Computed values

| formula | space group | case | theory | remark | result |
|---|---|---|---|---|---|
| reactant complex of the gas-phase protolysis Co(acac)2 + CH3OH → Co(CH3O)(acac) + Hacac | - | quartet; Hacac: acetylacetone (enol), acac: acetylacetonate | PW6B95-D3(BJ)//ωB97X-D3(BJ) | not checked against measurements | enthalpy relative to the separated reactants at 298 K -29.2 kJ mol⁻¹ |
| amorphous oxide with a metal composition of In:Ga:Zn = 4:1:1 | - | O atom (bonded to 1 In, 1 Ga and 1 Zn; 3.33 Å from the defect) at an O vacancy holding one H (charge -1; as H on metal; the missing O was bonded to 2 In, 1 Ga and 1 Zn; nearest metals Zn at 2.0 Å, In at 2.2 Å, In at 2.3 Å, Ga at 2.5 Å and Ga at 3.3 Å) | HSE06 on r2SCAN geometries | such values missed their lab check; a learned potential made the glass; it may ionize in a larger cell; metals trap two of the electrons, and in HSE06 such forms are almost never as stable as charge +1 | ¹⁷O NMR quadrupolar coupling parameter C_Q 5.34 MHz |
| reaction Si2H6* → 2 SiH3* on Rh(111) precovered with 2.5 Me-amd per nm² | - | 1.57 nm² cell, Me-amd: N,N'-dimethylacetamidinate | harmonic transition-state theory on optB88-vdW//rev-vdW-DF2 | the same calculation in rev-vdW-DF2 missed its lab check on clean surfaces' barriers; it may split as it lands; the path may rise further; only an estimate, as no saddle converged; further bonds break past the saddle | log10 of the rate constant of the forward reaction in s⁻¹ at 200 °C 11.4; log10 of the rate constant of the forward reaction in s⁻¹ at 300 °C 11.4; log10 of the rate constant of the forward reaction in s⁻¹ at 400 °C 11.4 |
| a Si dangling bond (backed by two Si and one O) near the interface of SiO2 on Si0.75Ge0.25(001) strained to Si | - | 0.7 Å into the Si0.75Ge0.25 from interface 2, total charge 0, reaction: Si• + H2 → Si-H + H | r2SCAN | one path at one site in one model; the same calculation in HSE06 missed its lab check | ΔE_rxn (separated reactants → separated products) 1.31 eV |
| Al3Sc | Pm-3m | L12 structure, in tension along [210], other stresses relaxed | r2SCAN | - | d(Al–Al) (most elongated Al–Al bond, tensile strain ε = 12.5%) 3.236 angstrom; d(Al–Al) (most elongated Al–Al bond, tensile strain ε = 15%) 3.318 angstrom; d(Al–Al) (most elongated Al–Al bond, tensile strain ε = 17.5%) 3.398 angstrom; d(Al–Al) (most elongated Al–Al bond, tensile strain ε = 18.8%) 3.439 angstrom; d(Al–Al) (most elongated Al–Al bond, tensile strain ε = 20%) 3.485 angstrom |
| InAs | F-43m | under a constant hydrostatic pressure of 8 GPa, in tension along [111], other stresses relaxed, stress and strain counted from the hydrostatic state | RPBE | - | σ_true at 15% tensile strain 13.2 GPa; σ_true at 17.5% tensile strain 14.5 GPa; σ_true at 20% tensile strain 15.4 GPa; σ_true at 22.5% tensile strain 15.7 GPa; σ_true at 25% tensile strain 15.6 GPa; σ_true at 27.5% tensile strain 15.2 GPa |
| Al5 supported on trimethylsilylated α-cristobalite SiO2(101) with OSiMe3 and OH surface densities of 2.4 and 2.4 nm⁻², respectively | - | lowest form found, unreacted with the surface | r2SCAN+rVV10 | this method missed its lab check; may include a change of the surface itself; an atom lies within the surface; includes the cost of raising sunken adatoms to the surface; rests on an intact structure that is metastable against reacting with the surface | binding energy per atom relative to isolated adatoms (positive = bound) 1.21 eV; dissociation energy for loss of one atom as an isolated adatom 1.80 eV |
| monoclinic ZrO2 | P21/c | S on O's site, charge -1, spin 1/2, on the O site with 3 Zr at a mean 2.09 Å, about C1 symmetry, nucleus: O with 4 Zr at 2.14 to 2.23 Å, 2.17 Å from the atom with the most spin | DD-PBE0 on HSE06 geometries | - | isotropic part of the ¹⁷O hyperfine tensor 1.74 MHz; uniaxial hyperfine constant b of the oxygen-17 nucleus (A∥ = a + 2b) -2.48 MHz; CQ(¹⁷O) -0.87 MHz; net spin within the atom's Voronoi cell 0.034 electrons |